First-principles data

crystal & symmetry & system & theory & volume [Å³/atom] \\
\hline
Sc2BN3 & P-3m1, no. 164 & - & SevenNet-0 (machine-learned potential) & 9 \\
Nb4TaN5 & Cm, no. 8 & +3% isotropic strain within the (001) plane & PET-MAD-S 1.6 (machine-learned potential) & 11 \\
AlNbZrLu & Pmm2, no. 25 & - & DFT-PBE & 21 \\
Fe2CdNaF9 & C2/c, no. 15 & - & PBE+U & 13 \\